{"formula": "TaF* → Ta* + F* elementary step on the (110) facet of Al3Ta (Al termination, 9.3 C/nm² precoverage)", "case": "1.4 nm² cell", "xc": "RPBE//rev-vdW-DF2", "remark": "this method puts whole depositions too far uphill; the surface itself rearranges; the layer rearranges into a lower form than its reference; an adsorbed state may be short-lived; the layer has a lower arrangement that the search missed; the search may have missed a lower arrangement of the layer; may include a further rebuilding of the surface", "reaction energy (each species adsorbed separately) [eV]": -0.66}
{"formula": "hydroxylated bixbyite In2O3(111), with 3.4 bridging OH per nm²", "case": "reaction O-H* + O-InMe(dmp)* → (O)2In(dmp)* + CH4 (later ligand exchange; following O-H* + InMe2(dmp) → O-InMe(dmp)* + CH4; the grafted In is bonded to one O and one OH of the surface; dmp = 3-dimethylaminopropyl), 1.78 nm² cell", "xc": "HSE06-D3(BJ)//r2SCAN+rVV10", "remark": "r2SCAN+rVV10 missed its lab check on barriers; a lower path may exist; may be largely strain", "activation barrier [eV]": 1.95, "reverse barrier (from an intermediate) [eV]": 0.73}
{"formula": "zirconium(IV) oxide (ZrO2)", "sg": "#14", "case": "baddeleyite structure, axes a < b < c, β = 99°, in tension along [010], other stresses relaxed", "xc": "r2SCAN", "volume change (at 1% tensile strain) [%]": 0.0, "volume change (at 2.5% tensile strain) [%]": 0.2, "volume change (at 5% tensile strain) [%]": 0.6, "volume change (at 7.5% tensile strain) [%]": 1.3, "volume change (at 8.8% tensile strain) [%]": 1.8, "volume change (at 10% tensile strain) [%]": 2.4}
{"formula": "α-cristobalite SiO2(101) surface with 4.9 single silanol groups per nm²", "case": "band of the symmetric Ir-C stretch of CH bonded to two C and Ir (mixed with the skeletal bend at CH bonded to two C and Ir; one mode per cell) at the reacting site after the step O-H* + Ir(EtCp)(cod) → O-Ir(cod)* + EtCpH (cod = 1,5-cyclooctadiene), 1.6 nm² cell", "xc": "rev-vdW-DF2", "remark": "such values missed their lab check in r2SCAN+rVV10; the product may have lower forms", "harmonic wavenumber [cm-1]": 546}
{"formula": "a shorted capacitor of polar (Pca21) Hf0.5Zr0.5O2 (111) between Rh(111) electrodes", "case": "6 cation planes thick, ordered alloy, fcc Rh strained to fit the film, abrupt single-domain model, polarization counted from cubic fluorite, with 1/2 O added and 1/2 H added for each outermost cation at its top interface, polarized away from the top interface", "xc": "RPBE on r2SCAN+rVV10 geometries", "remark": "not checked against measurements", "out-of-plane electric field in the film (negative if it opposes the polarization) [MV/cm]": -0.4}
{"formula": "bilayer of GaSe-type GaInS2 (S-In-Ga-S from the bottom) on GaSe in AbbA AbbA stacking", "case": "sites lettered from the bottom, anions in capitals, strained to a common lattice", "xc": "LDA", "remark": "not checked against measurements", "energy relative to AbbA BccB stacking [meV per unit cell]": 57.38, "interlayer spacing between the facing atomic planes [Å]": 3.703, "electrostatic potential step (vacuum above minus below) [mV]": 298.4}
{"formula": "CH4 on clean tetragonal SrTiO3(001) with an outermost SrO layer", "case": "coverage 0.83 per nm², intact", "xc": "ωB97M-V//r2SCAN+rVV10", "remark": "the real surface's reconstruction is left out", "adsorption energy (negative if bound) [eV]": -0.24}
{"formula": "reaction Al(CH3CH(CH2)CH3)2(N(CH3)2)* → Al(CH3CH(CH2)CH3)(N(CH3)2)* + CH3CH(CH2)CH3* on Al-terminated D023-ZrAl3(110)", "xc": "rev-vdW-DF2", "remark": "this method puts whole depositions too far uphill", "reaction energy (each species adsorbed separately) [eV]": -0.42}